Simulation summary

low-density amorphous InGaZnO4 (4.75 g/cm³), In atom (bonded to 6 O; 2.76 Å from the defect) at interstitial H (charge -1; as a hydroxyl; nearest metals Zn at 2.3 Å, Ga at 2.3 Å, In at 2.6 Å, In at 2.8 Å and In at 2.8 Å) | HSE06 on r2SCAN geometries (remark: such values missed their lab check, which had only other elements; a learned potential made the glass; it may ionize in a larger cell; metals trap two of the electrons, and in HSE06 such forms are almost never as stable as charge +1; includes a lasting rearrangement of the glass) | ¹¹⁵In quadrupole coupling C_Q (eQV_zz/h) 260 MHz
methylated amorphous SiO2 (a model of SiOCH), with 2.8 Si-CH3 and 1.4 OH per nm², carrying the product of O-H* + Ru(dmbd)(CO)3 → O-Ru(CO)3(dmbd·H)*, H2 adsorbed, 1.45 nm² cell, gas at 10 Pa | transition-state theory on HSE06-D3(BJ)//r2SCAN+rVV10 (remark: not checked against measurements; one patch of a glass that a learned potential made; the slab may have a lower form) | log10 of the equilibrium fractional coverage of the molecular (non-dissociated) precursor state at 250 °C, ignoring its reactions -7.5
freestanding (110)-oriented tetragonal HfO2 (P42/nmc) thin film with a thickness of 6 cation layers, indexing cell 3.6 Å × 3.6 Å × 5.2 Å, HCl uptake of 2 per 26 Å² per side | one-shot HSE06 on r2SCAN+rVV10 orbitals and geometries (remark: not checked against measurements; it may have no barrier to the lower form; the bare film was held to its symmetry; sensitive to the arrangement of H; only metastable) | ΔIP vs. bare film (bulk VBM reference, mean of both surfaces) 0.61 eV